Simulation summary

## an O vacancy in amorphous In-Sb oxide (In:Sb = 5:1)
HSE results
remark: a learned potential made the glass; probably too shallow; leaves out levels buried in the valence band; some of its traps are shallow in r2SCAN, and may ionise in a larger cell
standard deviation over sites of the filled Kohn-Sham defect level (charge 0): 0.39 eV

## H_int in a-InGaSnZnO, In:Ga:Sn:Zn = 2:1:1:2
DD-PBE0 results
remark: a learned potential made the glass; not checked against measurements; leaves out levels buried in the valence band; some of its traps are shallow in r2SCAN, and may ionise in a larger cell
standard deviation over sites of the filled Kohn-Sham defect level (charge -1, as a hydroxyl beside two trapped electrons): 0.52 eV